Calculated properties

RuMo2Se4 [P-1] / G0W0 with spin-orbit coupling / computed E_g 0.93 eV; vs observed: RuMo2Se4 (Chevrel phase, R-3): band gap 1.3 eV